{"formula": "Yb2Ge", "sg": "Pnma", "xc": "DFT (r2SCAN)", "germanium electric field gradient (Vzz) [×10²¹ V/m²]": 1.61, "asymmetry parameter of the electric field gradient at Ge": 0.51, "abs(CQ) for Ge [MHz]": 7.61, "highest pure quadrupole resonance frequency of germanium [MHz]": 1.24}
{"formula": "MgNb3Fe8", "sg": "R3m", "xc": "DFT (r2SCAN)", "magnesium electric field gradient (Vzz) [×10²¹ V/m²]": 0.08, "asymmetry parameter of the electric field gradient at Mg": 0.00, "abs(CQ) for Mg [MHz]": 0.405, "highest pure quadrupole resonance frequency of magnesium [MHz]": 0.122}
{"formula": "Tl2LaCeS4", "sg": "P2/m", "xc": "r2SCAN+rVV10", "lanthanum electric field gradient (Vzz) [×10²¹ V/m²]": 5.80, "asymmetry parameter of the electric field gradient at La": 0.08, "abs(CQ) for La [MHz]": 28.9, "highest pure quadrupole resonance frequency of lanthanum [MHz]": 6.18}
{"formula": "Cs3Rb4KCl8", "sg": "R-3m", "xc": "r2SCAN+rVV10", "cesium electric field gradient (Vzz) [×10²¹ V/m²]": 2.61, "asymmetry parameter of the electric field gradient at Cs": 0.14, "abs(CQ) for Cs [MHz]": 0.216, "highest pure quadrupole resonance frequency of cesium [MHz]": 0.046, "potassium electric field gradient (Vzz) [×10²¹ V/m²]": -0.48, "asymmetry parameter of the electric field gradient at K": 0.00}
{"formula": "Ga2V4O9", "sg": "C2/c", "xc": "r2SCAN+U", "gallium electric field gradient (Vzz) [×10²¹ V/m²]": 2.32, "asymmetry parameter of the electric field gradient at Ga": 0.48, "abs(CQ) for Ga [MHz]": 9.57, "highest pure quadrupole resonance frequency of gallium [MHz]": 4.97}
{"formula": "Y5Pd4Ge6", "sg": "Immm", "xc": "DFT (r2SCAN)", "palladium electric field gradient (Vzz) [×10²¹ V/m²]": 6.28, "asymmetry parameter of the electric field gradient at Pd": 0.28, "abs(CQ) for Pd [MHz]": 100, "highest pure quadrupole resonance frequency of palladium [MHz]": 29.6}
{"formula": "NbMo2Fe9", "sg": "R-3m", "xc": "DFT (r2SCAN)", "niobium electric field gradient (Vzz) [×10²¹ V/m²]": 7.62, "asymmetry parameter of the electric field gradient at Nb": 0.00, "abs(CQ) for Nb [MHz]": 59.0, "highest pure quadrupole resonance frequency of niobium [MHz]": 9.83, "molybdenum electric field gradient (Vzz) [×10²¹ V/m²]": 3.52, "asymmetry parameter of the electric field gradient at Mo": 0.00}
{"formula": "Zr3Al2", "sg": "P42/mnm", "xc": "DFT (r2SCAN)", "aluminum electric field gradient (Vzz) [×10²¹ V/m²]": 1.51, "asymmetry parameter of the electric field gradient at Al": 0.16, "abs(CQ) for Al [MHz]": 5.37, "highest pure quadrupole resonance frequency of aluminum [MHz]": 1.60}